DFT results

[DFT (r2SCAN)] Sc4AsTe3 [Cmmm]: elastic-constant Debye temperature T_D = 314.4 K
[DFT-PBEsol] AgNi2V [No. 123]: elastic-constant Debye temperature T_D = 370.1 K
[DFT-PBEsol] ordered Sc0.25Ga0.5Al0.25N [No. 166]: elastic-constant Debye temperature T_D = 756.7 K
[SOGGA] CaRaSe2 [No. 166]: elastic-constant Debye temperature T_D = 219.6 K
[HISS] Al2CuTi [No. 123]: elastic-constant Debye temperature T_D = 557.8 K
[DFT-PBEsol] L10 IrTa: elastic-constant Debye temperature T_D = 329.8 K
[DFT-PBEsol] TiMo2Pt [F-43m]: elastic-constant Debye temperature T_D = 300.9 K
[DFT-PBEsol] CdPt2Sc [No. 119]: elastic-constant Debye temperature T_D = 268.2 K
[DFT-PBEsol] ordered Cs0.5Rb0.5LiSe [No. 99]: elastic-constant Debye temperature T_D = 196.7 K
[PET-MAD-S 1.6 (machine-learned potential)] Ga2AsPSe6Te2 [No. 1] (remark: doubtful: it relaxed to a cell whose proportions differ from the given one's by over 8%): elastic-constant Debye temperature T_D = 171.7 K
[PET-OMAD-S (machine-learned potential)] GaIn2PAs2 [No. 44]: elastic-constant Debye temperature T_D = 265.8 K
[DFT-PBEsol] ordered Au3Ta0.5Nb0.5S4 [No. 115]: elastic-constant Debye temperature T_D = 196.9 K
[DFT-PBEsol] ordered AgI0.75Cl0.25 [No. 221]: elastic-constant Debye temperature T_D = 157.6 K
[HSEsol] NiRu2Mo [No. 187]: elastic-constant Debye temperature T_D = 465.0 K
[DFT-PBEsol] Sc3Se [Cmcm]: elastic-constant Debye temperature T_D = 387.9 K
[DFT-PBEsol] CuCo3Mo2 [No. 187] (remark: doubtful): elastic-constant Debye temperature T_D = 406.9 K